A nanosheet of ordered W0.5Mo0.5Te2 was studied in r2SCAN, where its E_vac − E_CBM equals 3.6 eV.
Within r2SCAN, a nanosheet of SnGaSbSe4 (remark: doubtful) is found to have an E_vac − E_CBM of 4.6 eV.